1. As3Bi4SbSe6Te6 (Pm): PBE+D3 (remark: doubtful: it includes the strain energy of another functional's geometry) enthalpy of mixing ΔH_mix from the Cm end members Bi2Sb2Se3Te3 and Bi2As2Se3Te3 2.661 meV/atom